{"formula": "methylated amorphous SiO2 as a model for SiOCH, with 2.8 Si–CH3 nm⁻² and 1.4 OH nm⁻²", "case": "reaction [C4H10O3Si]H* + RuO4 → [C4H10O3Si]ORuO2(OH)* at a full inhibitor layer of butyltrihydroxysilane (bound by Si(nBu)(OH)3 → SiC4H11O3* + H*; 2.8 per nm²), surface cell area 1.45 nm²", "xc": "ωB97M-V//r2SCAN+rVV10", "remark": "not checked against measurements; an unconfirmed saddle; its electronic state is in doubt; one patch of a glass that a learned potential made; the slab may have a lower form", "apparent barrier (transition state vs. separated reactants) [eV]": 0.64, "barrier height measured from the adsorbed state [eV]": 1.15}